Calculated properties

- ZrCl4 (zirconium(IV) chloride) in #13: DFT-LDA (remark: doubtful) harmonic average of the effective mass of holes over crystal directions 1.399 m₀